Calculations on a surface Mo atom (bonded to 10 Mo, and to C of the adsorbate; level with the adsorbate-free surface's top heavy atom; one of 2 alike) beside intact adsorbed RuCpEt(CO)2 on bare Mo(110) surface (coverage 0.89 × 10¹⁴ cm⁻²) with r2SCAN+rVV10 yield a d_min(Mo–Mo) of 2.62 Å, an upper end of the Mo–Mo bond-length range of 3.25 Å and a Mo–C bond length to the adsorbate of 2.05 Å.